crystal; symmetry; system; theory; remark; result
otherwise hydrogen-terminated Si(110) surface; -; band of the Si-H stretch of SiH bonded to two Cl and Ge (one mode per cell) at the reacting site after the step SiHCl3(g) → SiHCl2* + Cl* (at two bonded surface atoms (bare Ge and bare Ge)), A_cell = 1.3 nm²; rev-vdW-DF2; "not checked against measurements; the product may have lower forms"; IR intensity per cell with the field normal to the surface 0.0 km/mol
amorphous In-Zn mixed oxide with a molar In-to-Zn ratio of 5:1; -; "O atom (bonded to 3 In and 1 Zn; 2.98 Å from the defect) at an O vacancy with one H 2.8 Å away (charge -1; as H on metal; the missing O was bonded to 2 In and 1 Zn; the metals nearest to the vacant site are In at 1.8 Å, Zn at 1.9 Å, In at 2.5 Å, Zn at 2.7 Å and In at 3.6 Å)"; r²SCAN; "not checked against measurements; a learned potential made the glass; it may ionize in a larger cell; metals trap two of the electrons, and in HSE06 such forms are almost never as stable as charge +1; without the cell's charged background, about 0.2 eV higher per unit of positive charge; with the core hole its sign may differ"; "initial-state O 1s core-level shift (CLS) from the mean O binding energy in the defect-free film -0.14 eV; initial-state O 1s core-level binding energy shift relative to the same atom in the defect-free structure 0.33 eV"
fcc Ir Σ9 (221)[11̄0] symmetrical tilt grain boundary containing Cu; -; solute in place of Ir, solute density per area 1.13 nm⁻²; PBEsol + Landauer transport; "the same calculation in r2SCAN missed its lab check on pure metals' clean boundaries; may not be converged"; "added area-specific resistance vs. the undoped boundary 0.015 fΩ m²; specific resistance 0.625 fΩ m²; mean electron reflectance 55.2 %; Landauer G/A 0.8840 ×10¹⁵ S/m²"
amorphous In-Zn oxide (In:Zn = 1:2); -; "O atom (bonded to 4 Zn; 3.28 Å from the defect) at an O vacancy (charge +2; the missing O was bonded to 2 In and 2 Zn; nearest metals Zn at 2.3 Å, Zn at 2.3 Å, In at 2.7 Å, In at 3.0 Å and Zn at 3.0 Å)"; HSE06 on r²SCAN geometries; "such values missed their lab check; a learned potential made the glass"; ¹⁷O QCC (C_Q) -3.38 MHz
bare m-HfO₂(001) surface; -; ordered monolayer of the carboxylic acid C7HF5O2 (R-COOH → RCOO* + H*, R = pentafluorophenyl, H* on a surface anion), molecular coverage 3.79 nm⁻², 2 per periodic cell; BEEF-vdW on rev-vdW-DF2 geometries; "not checked against measurements; the surface may rebuild to a lower form; includes a rearrangement of the surface"; ΔE_rxn per molecule (vs uncoated surface + gas, negative if favourable) -2.13 eV
ZrSSe (Se/Zr/S, bottom to top) atop monolayer HfSe₂, AbC BaC stacking; -; stacking order: bottom → top, anions: uppercase, in-plane lattices: strained to match; rev-vdW-DF2; "not checked against measurements; sensitive to the choice of valence shells"; "total energy relative to the AbC AcB stacking -0.14 meV per unit cell; interlayer spacing d (between the facing atomic planes) 3.088 angstrom"
transition state for diffusion of Cl into the Si/Ti-terminated C54-TiSi2(131) surface; -; axes a < b < c, 1.4 Cl atoms/nm², between its most stable site on the surface and that 2.15 to 4.3 Å deep; rev-vdW-DF2; the saddle leads to a state with a displaced host atom; "maximum atomic displacement d_max in the host 1.63 angstrom; energy penalty for host lattice deformation 4.34 eV"
amorphous multicomponent oxide with In, Ga and Zn cations in a mole ratio of 5:1:3; -; "O atom (bonded to 4 In; to 3 In without the defect; 3.80 Å from the defect) at interstitial H (charge -1; as a hydroxyl; nearest metals In at 2.5 Å, In at 2.5 Å, Zn at 2.5 Å, In at 2.6 Å and In at 2.7 Å)"; HSE06 on r²SCAN geometries; "such values missed their lab check; a learned potential made the glass; it may ionize in a larger cell; metals trap two of the electrons, and in HSE06 such forms are almost never as stable as charge +1; includes a lasting rearrangement of the glass"; ¹⁷O QCC (C_Q) 4.55 MHz
ZnTe; F-43m; Bi on Zn's site, in its lowest form at each charge; HSE; not checked against measurements; "change in defect formation energy at -1.5% volumetric strain under hydrostatic deformation, charge state +1, Fermi level at the VBM 144 meV; change in defect formation energy at +1.5% volumetric strain under hydrostatic deformation, charge state +1, Fermi level at the VBM -138 meV; formation energy relative to the unstrained crystal at -2% biaxial strain in the (001) plane, most stable orientation, defect charge +1, Fermi energy at the valence band edge 230 meV; formation energy relative to the unstrained crystal at +2% biaxial strain in the (001) plane, most stable orientation, defect charge +1, Fermi energy at the valence band edge -80 meV; E_form(ε = -1%) − E_form(ε = 0), uniaxial σ ∥ [110], q = +1, EF = EV, lowest-energy orientation 88 meV; E_form(ε = +1%) − E_form(ε = 0), uniaxial σ ∥ [110], q = +1, EF = EV, lowest-energy orientation -21 meV"
diffusion of the interstitial H in bulk Pnma NiSi; -; -; r²SCAN+rVV10; the same calculation in r2SCAN missed its lab check; activation barrier for migration 0.28 eV
amorphous In-Zn oxide (In:Zn = 2:1); -; O atom (bonded to 3 In and 1 Zn at 2.03 to 2.19 Å), defect-free, quenched sample 6; r²SCAN; "such values missed their lab check; a learned potential made the glass"; "¹⁷O QCC (C_Q) 1.23 MHz; quadrupolar asymmetry 0.69"
α-cristobalite SiO2(101) with 2.4 OSiMe3 and 2.4 OH per nm²; -; "band of the bend of OH bonded to Si (mixed with the rock of CH3 bonded to Si; 2 modes per cell) at the reacting site before the step O-H* + HfCl4 → O-HfCl3* + HCl, 1.6 nm² cell"; r²SCAN+rVV10; "not checked against measurements; one of several forms of this termination"; IR intensity per cell with the field normal to the surface 210 km/mol
beta-Ga₂O₃; C2/m; selenium atom occupying an oxygen lattice site, charge +3, spin 1/2, on the O site with 3 Ga at a mean 1.91 Å, about C1 symmetry, nucleus: Se with 1 O at 1.78 Å and 3 Ga at 2.51 to 2.89 Å, part of the defect and with the most spin; DD-PBE0 on HSE06 geometries; this charge is never the stable one; ∫(ρ↑ − ρ↓) dV over the atom's Voronoi cell 0.588 electrons
amorphous In-Zn mixed oxide with a molar In-to-Zn ratio of 1:3; -; "O atom (bonded to 2 In and 2 Zn; 3.70 Å from the defect) at an O vacancy holding one H (charge -1; as H on metal; the missing O was bonded to 1 In and 3 Zn; nearest metals Zn at 1.9 Å, Zn at 2.1 Å, Zn at 2.1 Å, In at 2.2 Å and Zn at 3.1 Å)"; r²SCAN; "not checked against measurements; a learned potential made the glass; it may ionize in a larger cell; metals trap two of the electrons, and in HSE06 such forms are almost never as stable as charge +1; without the cell's charged background, about 0.2 eV higher per unit of positive charge; with the core hole its sign may differ"; "initial-state O 1s core-level shift (CLS) from the mean O binding energy in the defect-free film 0.14 eV; initial-state O 1s core-level binding energy shift relative to the same atom in the defect-free structure 0.02 eV"
surface-fluorinated monoclinic ZrO₂(1̄11) (F coverage: 18.0 atoms/nm²); -; "reaction Zr* + 4 F* + 4 iPrOH(g) → Zr vacancy + Zr(OiPr)4(g) + 4 HF(g) at a top Zr atom (originally bonded to 6 F; already out on the surface, 6.4 Å from its lattice site), 1.33 nm² cell of a rebuilt version of the surface"; ωB97M-V//r²SCAN+rVV10; "r2SCAN+rVV10 missed its lab check on which materials etch; the surface has many rebuilt forms, and lower ones may exist; the surface is metastable, as it has a lower form"; overall reaction energy, normalised to the number of atoms removed 4.24 eV
stack of 6 WS₂ monolayers in AbA/BcB/AbA/BcB/CaC/BcB order from the bottom; -; stacking listed bottom to top, anions in uppercase; optB86b-vdW; not checked against measurements; "site-averaged electrostatic potential difference φ_2 − φ_1 (layers indexed bottom to top) -48.9 mV; site-averaged electrostatic potential difference φ_3 − φ_2 (layers indexed bottom to top) 56.5 mV; site-averaged electrostatic potential difference φ_4 − φ_3 (layers indexed bottom to top) -57.2 mV; site-averaged electrostatic potential difference φ_5 − φ_4 (layers indexed bottom to top) -56.9 mV; site-averaged electrostatic potential difference φ_6 − φ_5 (layers indexed bottom to top) 48.8 mV"
OH/NH-terminated β-Si₃N₄(0001) (6.0 OH nm⁻², 6.0 NH nm⁻²); -; gain peak (mostly the antisymmetric C-H stretch of CH3 bonded to Si) in the infrared difference spectrum (after less before, reacting groups only, field normal to the surface, 20 cm-1 line width) of the step O-H* + SiMe3(NMe2) → O-SiMe3* + HNMe2, A_cell = 1.5 nm²; r²SCAN+rVV10; "such values missed their lab check in r2SCAN+rVV10; the product may have lower forms"; harmonic vibrational frequency 3087 cm-1
amorphous In-Ga mixed oxide with a molar In-to-Ga ratio of 1:1; -; "Ga atom (bonded to 5 O; 3.65 Å from the defect) at interstitial H (charge -1; as H on metal; nearest metals In at 1.8 Å, In at 2.1 Å, Ga at 2.7 Å, In at 3.2 Å and Ga at 3.4 Å)"; r²SCAN; "not checked against measurements; a learned potential made the glass; usually not the lowest form at this charge; includes a lasting rearrangement of the glass; without the cell's charged background, about 0.2 eV higher per unit of positive charge; with the core hole its sign may differ"; "initial-state Ga 1s core-level shift (CLS) from the mean Ga binding energy in the defect-free film 0.12 eV; initial-state Ga 1s core-level binding energy shift relative to the same atom in the defect-free structure 0.21 eV"
SiHCl₂ on the Si-terminated (101̄2) surface of NbSi₂ precovered with 5.2 I/nm²; -; lateral cell area: 1.53 nm²; rev-vdW-DF2; this method missed its lab check on clean surfaces; "formation energy relative to HCl(g), SiH₄(g) and H₂(g) -2.17 eV; weakening of adsorption relative to the clean surface (positive if weaker) 0.32 eV"
amorphous multicomponent oxide with In, Ga and Zn cations in a mole ratio of 2:1:2; -; "Ga atom (neighbours O at 1.81, 1.84 and 1.93 Å; H at 1.60 Å; nearest metal Ga at 3.05 Å; 1.6 Å from the defect) at an O vacancy holding two H (charge +2; as one H on metal and a hydroxyl; the missing O was bonded to 1 In, 1 Ga and 1 Zn; nearest metals Ga at 1.7 Å, In at 2.3 Å, Zn at 2.4 Å, In at 3.3 Å and Zn at 3.4 Å)"; r²SCAN; "such values missed their lab check; a learned potential made the glass"; "⁷¹Ga quadrupolar coupling constant C_Q 23.2 MHz; quadrupolar asymmetry 0.79"
uncovered (111) face of CoSi₂ with a terminal silicon–cobalt–silicon trilayer; -; "surface Si atom (bonded to 3 Co and 3 Si, and to F of the adsorbate; 0.1 Å below the adsorbate-free surface's top heavy atom) beside intact adsorbed MoF6, at a coverage of 0.91/nm²"; RPBE ΔSCF on r²SCAN+rVV10 geometries; "its lab check passed, but had no case like this; partly dissociated, with a bond stretched by over 18%; at best metastable, as a reacted form is lower"; "Si 2p3/2 core-level binding energy (CLBE, Fermi-level reference, aligned to one measured peak) 100.06 eV; Si 2p3/2 relative binding energy (substrate line set to zero) 0.56 eV"
wurtzite ZnO; P63mc; Rh on Zn's site, neutral, 3 unpaired electrons; r²SCAN; -; "on-site spring constant k_min of rhodium in the most compliant direction 8.0 eV/Å²; on-site force constant of Rh along the intermediate principal axis 8.6 eV/Å²; largest eigenvalue of the on-site force-constant matrix of Rh 8.6 eV/Å²"
interstitial C near the interface of SiO2 on 4H-SiC(1-100); -; 0.6 Å into the amorphous SiO2 from interface 2, bonded to 1 C + 1 O at charge +2, bonded to 1 C + 2 Si at charge -2; r²SCAN; "one site in one model; the same calculation in HSE06 missed its lab check"; "(+2/+1) charge transition level above the VBM of 4H-SiC 0.01 eV; (+1/0) charge transition level above the VBM of 4H-SiC 1.23 eV; (0/-1) charge transition level above the VBM of 4H-SiC 2.46 eV"
amorphous In-Ga mixed oxide with a molar In-to-Ga ratio of 2:1; -; O atom (bonded to 2 In and 1 Ga at 1.87 to 2.21 Å), melt-quench model no. 4, without defects; HSE06 on r²SCAN geometries; "such values missed their lab check; a learned potential made the glass"; ¹⁷O QCC (C_Q) 3.10 MHz
single Pd adatom at a square-microfacet (A-type) step on the Cu(111) surface; -; -; RPBE; the same calculation in r2SCAN+rVV10 missed its lab check on metal adatoms; adsorption energy at the base of the step, with respect to an isolated atom (negative means binding) -3.227 eV
a shorted capacitor of polar (Pca21) HfO2 (001) between W(110) electrodes; -; 8 cation planes thick, bcc W strained to fit the film, abrupt single-domain model, polarization counted from cubic fluorite, with 1 O added for each outermost cation at its top interface, polarized toward the top interface, planes counted from the interface that the polarization points away from; r²SCAN+rVV10; not checked against measurements; "mean Bader charge per cation in cation plane 7 2.65 e; mean Bader charge per cation in cation plane 8 2.57 e"
Al(CH₃)₃Cl* + Rh(PF₃)₂* → Rh(CH₃)(PF₃)₂* + Al(CH₃)₂Cl* on Rh(100); -; -; harmonic transition-state theory on RPBE//rev-vdW-DF2; "a ligand is bound by another atom than usual; only an estimate, as no saddle converged"; "log₁₀(k1/s⁻¹), forward step, per site with θ = 1 for each adsorbed reactant, T = 200 °C 4.6; log₁₀(k1/s⁻¹), forward step, per site with θ = 1 for each adsorbed reactant, T = 300 °C 6.1; log₁₀(k1/s⁻¹), forward step, per site with θ = 1 for each adsorbed reactant, T = 400 °C 7.1"
zinc-blende GaP; F-43m; Si on P's site, charge 0, spin 1/2, about Cs symmetry, nucleus: P with 4 Ga at 2.34 to 2.37 Å, 3.91 Å from the atom with the most spin; r²SCAN on HSE06 geometries; "probably depends on the cell's size; sensitive to the k-mesh"; ∫(ρ↑ − ρ↓) dV over the atom's Voronoi cell 0.024 electrons
interstitial H in the near-interface region of the SiO₂/GaN(11̄00) system; -; 3.5 Å into the amorphous SiO2 from interface 2, bonded to 1 O at charge +1, bonded to 1 Si at charge -1, Fermi level at the VBM of GaN, against H2 molecules; r²SCAN; "one site in one model; not checked against measurements"; "defect formation energy E_f for q = 0 2.29 eV; defect formation energy E_f for q = -1 3.10 eV"
clean InAs(110); -; "etch step (*As)2(*AsH)InBr → the surface without it + InBr(g) (InBr leaving; once the site has reacted with 1 HBr), A = 1.57 nm² per surface cell"; r²SCAN+rVV10; "not checked against measurements; the products lie above the transition state; the saddle covers only part of the step"; "activation energy barrier 2.25 eV; overall barrier including desorption (largest rise from any state to a later one) 2.71 eV"
substitutional indium (In_Hf) near the interface in an amorphous HfO₂-on-InGa₃Zn₂O₈ stack, both layers amorphous; -; z = 5.7 Å into a-HfO₂ (z = 0 at interface 2), bonding neighbors: 7 O; HSE; "one site in one model; this method missed its lab check"; isotropic O-17 hyperfine coupling constant of the atom with the largest spin density, charge state 0 -59.6 MHz
additional S atom in a-Ta₄N₅; -; in one cell, at the most stable site, with nearby atoms Ta 2.44, Ta 2.51, Ta 2.59, Ta 2.69, N 2.78, Ta 3.07 Å away; r²SCAN; "a most stable site has a host atom moved to another place, and a lower one may have been missed; a learned potential made the glass"; "S vibrational frequency (frozen host, lowest of three modes) 238 cm-1; vibrational wavenumber of S in the frozen host (intermediate of three modes) 292 cm-1; frequency of the highest of three localized S vibrations with the host held fixed 376 cm-1"